First-principles data

Crystal, Symmetry, Case, observed, Theory, Remark, Result
KSc2NbO6, C2/m, -, -, MACE-MPA-0 (machine-learned potential), -, heat of formation -3.02 eV/atom
MnAgZnIn, P4mm, -, -, PET-OMat-S (machine-learned potential), doubtful: it relaxed to a cell whose proportions differ from the given one's by over 8%, softest optical mode frequency at q = 0 (negative if unstable) 67.75 cm⁻¹
L21 TaCo2Al, -, -1.5% uniaxial strain along [110], "unstrained TaCo2Al (L2_1, Fm-3m): saturation moment per atom = 0.375 μB", PBEsol+SOC, -, magnetic moment 0.48 μ_B/atom
TaVMoRu, P4mm, "+1.5% biaxial strain in the (100) plane, other dimensions held", -, GGA-PBEsol, -, softest optical mode frequency at q = 0 (negative if unstable) 116.2 cm⁻¹
Ba2IrNiO6, Fm-3m, +1% biaxial strain in the (001) plane, -, PET-OMat-S (machine-learned potential), -, cell volume per atom 13.7 Å³/atom
RbCsAuBi, Ama2, -, -, GGA-PBEsol, -, cell volume per atom 40.4 Å³/atom
KSr2AsO, P4/mmm, -, -, r2SCAN+rVV10, -, electron band mass 0.20 m0
YCu4Ga2, I4/mmm, on the lattice of YCu4Al2, -, r²SCAN, -, ρ(300 K) 18.7 μΩ·cm
BaHgF4, P4/mmm, -, -, HSE, -, computed minimum vertical band gap 4.265 eV; median optical transition energy 14.15 eV
CaMg2Ag3, P4/mmm, -, -, WC, -, density of states within about 0.2 eV of the Fermi energy 0.392 states/eV per atom
TiPt2Se5Te, Cm, -, -, rVV10, -, bulk elastic modulus 37 GPa
Ba2BiNbO6, R-3, +1% biaxial strain in the (0001) plane, -, r²SCAN, -, cell volume per atom 15.9 Å³/atom
HfZr2S2Se4, P3m1, -1.5% biaxial strain in the (0001) plane, -, r2SCAN+D3(BJ), -, strain component in the direction normal to (0001) 0.650 %
Ga3AlN2P2, Cm, -, -, SCAN+rVV10, doubtful: it includes the strain energy of another functional's geometry, heat of formation -0.49 eV/atom
Li2PtS2, Cmc21, -, -, SCAN0, -, computed E_gap 2.98 eV
TiGa, P4/mmm, -, -, r²SCAN, doubtful, density of states within about 0.2 eV of the Fermi energy 0.752 states/eV per atom